Crystal  measured  Method  Remark  Result
orthorhombic Y3Ge4 (001)/orthorhombic CaTiO3 (001) interface  -  r²SCAN+rVV10 with HSE06 band edges  this method failed a lab check: a barrier's change between two metals on one substrate  electron barrier 0.188 eV; hole barrier 3.74 eV
tetragonal FePt (100)/monoclinic SrAl4O7 (001) interface, fit 3  -  r²SCAN+rVV10 with HSE06 band edges  this method failed a lab check: a barrier's change between two metals on one substrate  electron barrier 1.71 eV; hole barrier 3.88 eV
hexagonal La (0001)/cubic CaF2 (111) interface  -  r²SCAN+rVV10 with HSE06 band edges  this method failed a lab check: a barrier's change between two metals on one substrate  electron barrier 1.76 eV; hole barrier 7.73 eV
cubic ScAl3 (100)/monoclinic Ba2ZnO3 (001) interface  -  r²SCAN+rVV10 with HSE06 band edges  this method failed a lab check: a barrier's change between two metals on one substrate  electron barrier 1.23 eV; hole barrier 3.24 eV
P6/mmm YSi2(10-11) on P63mc AlN(11-20)  -  r²SCAN+rVV10 with HSE06 band edges  this method failed a lab check: a barrier's change between two metals on one substrate  electron barrier 2.39 eV; hole barrier 3.26 eV
Ir (001) in contact with ZnF2 (110)  -  r²SCAN+rVV10 with HSE06 band edges  -  electron barrier 2.37 eV
cubic Al (100)/tetragonal Zn3P2 (001) interface  Al on Zn3P2: Schottky barrier for holes = 0.75 eV (single crystal, 1e+17 carriers per cm³, 300 K, C-V)  r²SCAN+rVV10 with HSE06 band edges  this method failed a lab check: a barrier's change between two metals on one substrate  electron barrier 0.535 eV; hole barrier 0.636 eV
P4/mbm Nb3Si2(111) on Fm-3m Ba2MgWO6(111)  -  r²SCAN+rVV10 with HSE06 band edges  this method failed a lab check: a barrier's change between two metals on one substrate  electron barrier 0.593 eV; hole barrier 3.70 eV
tetragonal MoSi2 (001)/orthorhombic CaSO4 (010) interface  -  r²SCAN+rVV10 with HSE06 band edges  this method failed a lab check: a barrier's change between two metals on one substrate  electron barrier 3.19 eV; hole barrier 5.02 eV
cubic Pt (100)/tetragonal Ba2ZrS4 (001) interface  -  r²SCAN+rVV10 with HSE06 band edges  this method failed a lab check: a barrier's change between two metals on one substrate  electron barrier -0.499 eV; hole barrier 1.86 eV
cubic Pt (110)/orthorhombic Ag3PSe4 (010) interface  -  r²SCAN+rVV10 with HSE06 band edges  this method failed a lab check: a barrier's change between two metals on one substrate  electron barrier 0.819 eV; hole barrier 0.509 eV
Im-3m Ta(111) on R-3m RbDyS2(0001)  -  r²SCAN+rVV10 with HSE06 band edges  this method failed a lab check: a barrier's change between two metals on one substrate; 4f levels left out  electron barrier 2.84 eV; hole barrier 0.304 eV
orthorhombic IrGe (101)/cubic Ge (111) interface  -  r²SCAN+rVV10 with HSE06 band edges  this method failed a lab check: a barrier's change between two metals on one substrate  electron barrier 0.767 eV; hole barrier -0.0960 eV
In (101)/monolayer PdS2  -  r²SCAN+rVV10 with HSE06 band edges  this method failed a lab check: a barrier's change between two contacts, against spectra  electron barrier 0.442 eV; hole barrier 1.79 eV
cubic Sc3InN (111)/trigonal La2O3 (0001) interface  -  r²SCAN+rVV10 with HSE06 band edges  this method failed a lab check: a barrier's change between two metals on one substrate  electron barrier 1.00 eV; hole barrier 4.27 eV
orthorhombic CrB (111)/orthorhombic AlGaN2 (010) [wurtzite (10-10)] interface  -  r²SCAN+rVV10 with HSE06 band edges  this method failed a lab check: a barrier's change between two metals on one substrate  electron barrier 1.81 eV; hole barrier 2.58 eV
tetragonal Ni3P (100)/tetragonal K2HgO2 (001) interface  -  r²SCAN+rVV10 with HSE06 band edges  this method failed a lab check: a barrier's change between two metals on one substrate  electron barrier 0.716 eV; hole barrier 2.57 eV
rhombohedral Ti2O3 (0001)/cubic ZnTe (111)A interface, fit 2  -  r²SCAN+rVV10 with HSE06 band edges  this method failed a lab check: a barrier's change between two metals on one substrate  electron barrier 0.594 eV; hole barrier 1.44 eV
Bi contact on BeTe (001)  -  r²SCAN with HSE06 band edges  this method failed a lab check: a barrier's change between two contacts on one III–V crystal; this method failed a lab check: a barrier's change between two nitrides or other such compounds on Si or Ge  electron barrier 2.01 eV; hole barrier 0.401 eV
tetragonal IrO2 (100)/hexagonal MoTe2 (0001) interface  -  r²SCAN+rVV10 with HSE06 band edges  this method failed a lab check: a barrier's change between two metals on one substrate  electron barrier 0.563 eV; hole barrier 0.645 eV
ZrGe2 contact on CdSe (10-10)  -  r²SCAN with HSE06 band edges  this method failed a lab check: a barrier's change between two contacts on one III–V crystal; this method failed a lab check: a barrier's change between two nitrides or other such compounds on Si or Ge  electron barrier 0.189 eV; hole barrier 1.23 eV
cubic NiMnSb (110)/tetragonal XeIF7 (112) interface  -  r²SCAN+rVV10 with HSE06 band edges  this method failed a lab check: a barrier's change between two metals on one substrate  electron barrier 1.78 eV; hole barrier 2.92 eV
cubic ScAs (100)/tetragonal Zn3P2 (001) interface  -  r²SCAN+rVV10 with HSE06 band edges  this method failed a lab check: a barrier's change between two metals on one substrate  electron barrier 1.12 eV; hole barrier 0.0540 eV
cubic Nb (100)/monoclinic ZrO2 (110) interface, fit 3  -  r²SCAN+rVV10 with HSE06 band edges  this method failed a lab check: a barrier's change between two metals on one substrate  electron barrier 0.975 eV; hole barrier 4.23 eV